DFT results

compound; system; method; remark; log₁₀ of the upper-bound high-pressure-limit rate coefficient in s⁻¹ at 200 °C; log₁₀ of the upper-bound high-pressure-limit rate coefficient in s⁻¹ at 300 °C; log₁₀ of the upper-bound high-pressure-limit rate coefficient in s⁻¹ at 400 °C
gas-phase reaction MgH2 → MgH + H; -; a collision-limit estimate on CCSD(T)//PBE0-D3(BJ); not checked against measurements; -16.2; -10.5; -6.5
gas-phase reaction La(dmp)3 → La(dmp)2 + dmp; dmp: 3-dimethylaminopropyl; a collision-limit estimate on ωB97M-V//PBE0-D3(BJ); "not checked against measurements; the functionals disagree widely"; -15.4; -8.9; -4.3
gas-phase reaction Al(nacnac)3 → Al(nacnac)2 + nacnac; nacnac: N,N'-dimethyl-2,4-pentanediiminato; a collision-limit estimate on r2SCAN-D4//PBE0-D3(BJ); "not checked against measurements; the program warned about an electronic state"; -7.3; -2.0; 1.8
the gas-phase reaction BCl2(hmds) → BCl2 + hmds; hmds: bis(trimethylsilyl)amido; a collision-limit estimate on r2SCAN-D4//PBE0-D3(BJ); not checked against measurements; -34.8; -25.1; -18.2
gas-phase reaction Hf(OMe)3(OEt) → Hf(OMe)2(OEt) + OMe; -; a collision-limit estimate on ωB97M-V//PBE0-D3(BJ); not checked against measurements; -33.5; -24.1; -17.5
the gas-phase reaction CrBr2 → CrBr + Br; -; a collision-limit estimate on r2SCAN-D4//PBE0-D3(BJ); not checked against measurements; -18.8; -12.8; -8.6
gas-phase reaction SnF(OH)3 → SnF(OH)2 + OH; -; a collision-limit estimate on ωB97M(2)//PBE0-D3(BJ); not checked against measurements; -23.4; -16.2; -11.2
gas-phase reaction Fe(dmae)2 → Fe(dmae) + dmae; dmae: 2-dimethylaminoethoxo; a collision-limit estimate on ωB97M(2)//PBE0-D3(BJ); "not checked against measurements; the functionals disagree widely; a ground state's spin is unsure"; -30.0; -21.1; -14.8
gas-phase reaction Bi(NMe2)3 → Bi(NMe2)2 + NMe2; -; a collision-limit estimate on CCSD(T)//PBE0-D3(BJ); not checked against measurements; -1.3; 2.4; 5.0
gas-phase reaction GaCl3(SMe2) → GaCl3 + Me2S; -; a collision-limit estimate on ωB97M-V//PBE0-D3(BJ); not checked against measurements; 5.9; 8.0; 9.4
the gas-phase reaction SnHBr3 → SnHBr2 + Br; -; a collision-limit estimate on ωB97M(2)//PBE0-D3(BJ); not checked against measurements; -17.0; -11.0; -6.8
gas-phase reaction ReCl5 → ReCl4 + Cl; -; a collision-limit estimate on r2SCAN-D4//PBE0-D3(BJ); "not checked against measurements; a ground state's spin is unsure"; -13.7; -8.3; -4.6